Calculated properties

At the HSE06 on r²SCAN+rVV10 geometries level, Mg/V co-doped rocksalt AlN with 25% Mg and 12.5% V on the cation sites (fully relaxed Al$_{30}$Mg$_{12}$V$_6$N$_{48}$ supercell, one special quasi-random structure) (remark: not checked against measurements) shows a highest filled level relative to the wurtzite phase's (aligned at the anions) of -0.18 eV and a lowest empty level relative to the wurtzite phase's (aligned at the anions) of 0.08 eV.
According to HSE06 on r²SCAN+rVV10 geometries, layered hexagonal Zn$_{0.67}$Mg$_{0.33}$O (layers constrained to be planar) doped with 8.33% Na on the cation sublattice and charge-compensated by 4.17% vacancies on the O sublattice (fully relaxed Zn$_{28}$Mg$_{16}$Na$_4$O$_{46}$ supercell, one special quasi-random structure) (remark: not checked against measurements) has a highest filled level relative to the wurtzite phase's (aligned at the anions) of 0.32 eV and a lowest empty level relative to the wurtzite phase's (aligned at the anions) of -0.40 eV.